Crystal & Space group & System & Method & Remark & γ_surf [J/m2] & experiment \\
\hline
TiNiCu & I4mm & (110) surface plane, d_slab = 11.1 Å & MACE-MPA-0 (machine-learned potential) & - & 1.70 & - \\
w-boron nitride & P6₃mc & (112̄0) surface plane, d_slab = 7.7 Å & GGA-PBE & - & 2.16 & - \\
low cristobalite (silicon(IV) oxide) & - & (001) surface plane, d_slab = 7.0 Å & PBE+D3 & doubtful: it includes the strain energy of another functional's geometry & 1.95 & SiO2 (amorphous): mean surface energy = 0.259 J/m² (296 K, surface in air, HF solution calorimetry) \\
orthorhombic NiGe & Pnma & (001) surface, 8.6 Å film & DFT-LDA & doubtful: it includes the strain energy of another functional's geometry & 1.92 & - \\
L11 PtCu & R-3m & (11-20) surface, 8.2 Å film & MEAM (force field) & - & 1.96 & - \\
hexagonal diyttrium dioxide sulfide & - & (112̄0) surface plane, d_slab = 5.6 Å & vdW-DF-cx & doubtful: it includes the strain energy of another functional's geometry & 1.56 & - \\
HfSnO4 & Cmmm & (100) surface, 13.4 Å film & GGA-PBEsol & doubtful: it includes the strain energy of another functional's geometry & 1.02 & - \\
hcp rhenium & - & (112̄0) surface plane, d_slab = 8.3 Å & r2SCAN+SOC & doubtful: it includes the strain energy of another functional's geometry & 3.29 & - \\